Formula, Symmetry, System, Functional, Result
Sn2Te3, R-3m, -, r2SCAN, enthalpy of formation -0.22 eV atom⁻¹
BaCaCuGaO3Se, "P4/nmm, No. 129", -, HSE06+D3, calculated minimum direct energy gap 1.94 eV; calculated Eg^SOC 1.86 eV; density 6.22 g cm⁻³; E_compound − E_competing phases 34 meV/atom
Cs2GaAlSe4, "C2/c, No. 15", -, r2SCAN, enthalpy of formation -1.28 eV atom⁻¹
Y2O, "P-3m1, No. 164", nonmagnetic calculation, r2SCAN, density 4.44 g cm⁻³; E_coh 5.75 eV atom⁻¹; electronic DOS g(EF) 1.188 per eV per atom